Simulation summary

When FeTi2Si2 [Immm] is calculated with GGA-PBEsol, the Debye temperature from elastic constants is 646.0 K.
We ran r²SCAN on KRuO3 [Pm-3m] (remark: doubtful) and found that its formation enthalpy is -1.31 eV atom⁻¹.